Calculated properties

According to rev-vdW-DF2, Hf2ZrNbS8 (P3m1) (+0.8% uniaxial strain along [1-100]) has a D(E) averaged from about 0.4 eV below to about 0.4 eV above EF of 0.241 states/eV per atom, a strain energy of 0.539 meV atom⁻¹ and a uniaxial stress σ (positive in tension) of 1.070 GPa.